Compound, Symmetry, System, Functional, Remark, Result
intermetallic Mo₄Cr₅, I4/mmm, -, DFT-PBEsol, -, "near-Fermi-level density of states (DOS, window half-width ≈ 0.4 eV) 0.843 states/eV per atom"
Hf₂TiCrN₄ (hafnium titanium chromium nitride), I4̄m2, "neutral Cr on the Ti site (Cr_Ti), supercell size: 32 atoms", DFT (r2SCAN), doubtful, "near-Fermi-level density of states (DOS, window half-width ≈ 0.4 eV) 0.349 states/eV per atom; degree of spin polarisation around EF 18.21 %; total magnetization of the cell 13.13 μ_B; maximum atom-resolved spin moment 2.798 μ_B"
intermetallic Y₃Ir₂In₄, P6̄, "neutral Ir on the Y site (Ir_Y), supercell size: 27 atoms", GAM, -, "near-Fermi-level density of states (DOS, window half-width ≈ 0.4 eV) 0.575 states/eV per atom"
Ca₂PtGe₂ (calcium platinum germanide), C2/m, "neutral Ge vacancy (V_Ge) (4-fold site), supercell size: 30 atoms", HISS, -, "near-Fermi-level density of states (DOS, window half-width ≈ 0.4 eV) 0.324 states/eV per atom"
intermetallic TiV₃Pd₈, C2/m, -, optPBE-vdW, -, "near-Fermi-level density of states (DOS, window half-width ≈ 0.4 eV) 0.848 states/eV per atom"
Sc₄C₂SbP, P6̄m2, "As-on-Sb substitution (As_Sb), 1 out of 4", DFT (LDA), -, "near-Fermi-level density of states (DOS, window half-width ≈ 0.4 eV) 0.262 states/eV per atom"
Zr₅Sn₃Si (zirconium tin silicide), P6₃/mcm, -, DFT-PBEsol, -, "near-Fermi-level density of states (DOS, window half-width ≈ 0.4 eV) 0.588 states/eV per atom"
intermetallic V₈Zn, I4/mmm, "Cr-on-vanadium substitution (Cr_V) (next to 12 V and 2 Zn), 1 out of 24", DFT-PBEsol, -, "near-Fermi-level density of states (DOS, window half-width ≈ 0.4 eV) 1.233 states/eV per atom"
intermetallic SrAu₂In, R3̄m, "Pb-on-In substitution (Pb_In), 1 out of 8", DFT (r2SCAN), -, "near-Fermi-level density of states (DOS, window half-width ≈ 0.4 eV) 0.445 states/eV per atom"
intermetallic NiCu₅, Amm2, -, hybrid DFT (HSE06), -, "near-Fermi-level density of states (DOS, window half-width ≈ 0.4 eV) 0.284 states/eV per atom"
In3GaBi4, P-43m, "Sn substituting for Ga, 1 in 4", DFT (r2SCAN), -, "near-Fermi-level density of states (DOS, window half-width ≈ 0.4 eV) 0.421 states/eV per atom"
intermetallic Ba₄Rh₂Ag, I4̄2d, -, DFT-PBEsol, -, "near-Fermi-level density of states (DOS, window half-width ≈ 0.4 eV) 0.483 states/eV per atom"
AuNi₅Se₈ (gold nickel selenide), F4̄3m, "neutral Se vacancy (V_Se) (next to 4 Ni), supercell size: 28 atoms", DFT (r2SCAN), -, "near-Fermi-level density of states (DOS, window half-width ≈ 0.4 eV) 0.564 states/eV per atom"
Pd₃Ge₄ (palladium germanide), R3̄m, "Cd-on-Pd substitution (Cd_Pd) (next to 7 Ge and 1 Pd), 1 out of 12", HISS, -, "near-Fermi-level density of states (DOS, window half-width ≈ 0.4 eV) 0.304 states/eV per atom"
Hf5Zr2N7, I4/mmm, "C substituting for N (site 2 of 4), 14.3% C", r2SCAN+SOC, -, "near-Fermi-level density of states (DOS, window half-width ≈ 0.4 eV) 0.273 states/eV per atom"
intermetallic Y₃PdIn₅, P31m, "neutral In on the Y site (In_Y), supercell size: 27 atoms", hybrid DFT (HSE06), -, "near-Fermi-level density of states (DOS, window half-width ≈ 0.4 eV) 0.291 states/eV per atom"
intermetallic FePd₆In, P4/mmm, "Ru-on-Fe substitution (Ru_Fe), 1 out of 4", DFT-PBEsol, -, "near-Fermi-level density of states (DOS, window half-width ≈ 0.4 eV) 0.831 states/eV per atom; degree of spin polarisation around EF -16.56 %; total magnetization of the cell 15.24 μ_B; maximum atom-resolved spin moment 3.347 μ_B"
CaRuCoSi2, I-4m2, "neutral Co interstitial, 25-atom cell", AM05, -, "near-Fermi-level density of states (DOS, window half-width ≈ 0.4 eV) 0.536 states/eV per atom"
Ca3ReO6, P21/c, -, DFT (r2SCAN), -, "near-Fermi-level density of states (DOS, window half-width ≈ 0.4 eV) 0.247 states/eV per atom; degree of spin polarisation around EF 89.47 %; maximum atom-resolved spin moment 0.529 μ_B"
Pd13B2, P-1, -, DFT-PBEsol, -, "near-Fermi-level density of states (DOS, window half-width ≈ 0.4 eV) 1.027 states/eV per atom"
Mg₂LaSi₂ (magnesium lanthanum silicide), P4/mmm, -, DFT-PBEsol, -, "near-Fermi-level density of states (DOS, window half-width ≈ 0.4 eV) 0.345 states/eV per atom"
Nb₂InC MAX phase, -, "neutral C vacancy (V_C), supercell size: 32 atoms", DFT-PBEsol, -, "near-Fermi-level density of states (DOS, window half-width ≈ 0.4 eV) 0.499 states/eV per atom"
Ba₃BiO (barium bismuth oxide), Pm3̄m, -, hybrid DFT (HSE06), doubtful, "near-Fermi-level density of states (DOS, window half-width ≈ 0.4 eV) 0.558 states/eV per atom"
HfTiAsP, P63mc, "neutral As vacancy, 32-atom cell", DFT-PBEsol, -, "near-Fermi-level density of states (DOS, window half-width ≈ 0.4 eV) 0.418 states/eV per atom"